{"compound": "BaSO3", "space_group": "P21/m", "method": "PET-OMAD-S (machine-learned potential)", "shear modulus (Hill average) [GPa]": 26.78, "Young's modulus (Hill average) [GPa]": 68.28, "Poisson's ratio (Hill average)": 0.275, "longitudinal speed of sound in a polycrystal [km/s]": 4.383, "transverse speed of sound in a polycrystal [km/s]": 2.441, "elastic Debye temperature [K]": 320.7}
{"compound": "Ge2Sn4SiC", "space_group": "Amm2", "method": "DFT-r2SCAN", "remark": "doubtful: the cell and its end members may not have kept one structure", "energy of mixing from Ge2Si5C and Ge2Sn5C in the Amm2 structure [meV/atom]": 9.528}